Simulation summary

Compound, Space group, System, Method, "Complex binding energy (Si_Hf^{+1} + Zr_Hf^{0} -> (Si_Hf–Zr_Hf)^{+1}, energy released on pairing) [eV]", "Complex binding energy (Si_Hf^{0} + Zr_Hf^{0} -> (Si_Hf–Zr_Hf)^{0}, energy released on pairing) [eV]", "Complex binding energy (Si_Hf^{-1} + Zr_Hf^{0} -> (Si_Hf–Zr_Hf)^{-1}, energy released on pairing) [eV]", "Complex binding energy (Si_Hf^{-2} + Zr_Hf^{0} -> (Si_Hf–Zr_Hf)^{-2}, energy released on pairing) [eV]"
HfO2, Pca21, Si on Hf's site next to Zr on Hf's site, PBE0, 0.02, 0.02, 0.03, 0.05